DFT results

Compound  System  Theory  Remark  Smallest bond length d(O–H) [Å]  O-H bond length (max) [Å]  Smallest bond length d(O–La) [Å]  O-La bond length (max) [Å]  d(H···O) of the donated H-bond [Å]
hydroxylated (0001) slab of hexagonal La2O3 (OH coverage: 10.0 nm⁻²)  surface O atom (bonded to 2 H and 2 La; donating an H bond to O; 0.2 Å above the adsorbate-free surface's top heavy atom) beside reacted B2H6 (rearranged), adsorption density 0.83 nm⁻²  r²SCAN+rVV10  one of several forms of this termination; the surface is metastable, as it has a lower form; other products may be lower  0.97  1.04  2.63  2.89  1.47